DFT results

Task: estimate the rev-vdW-DF2 result for AlClS [R3m].
Answer: cell volume per atom 23.1 Å³/atom

Task: estimate the r2SCAN result for Hf2Ni2AlAs (hafnium nickel aluminum arsenide) [I-42d] (-1% uniaxial strain along [001]).
Answer: cell volume per atom 16.6 Å³/atom

Task: estimate the PET-OMAD-S (machine-learned potential) result for C6Ge3Si5 [R3m].
Answer: cell volume per atom 12.5 Å³/atom

Task: estimate the r2SCAN result for RbFeCl3 [Pm-3m] (+0.75% uniaxial strain along [001]) (remark: doubtful: the cell isn't fully relaxed).
Answer: cell volume per atom 24.4 Å³/atom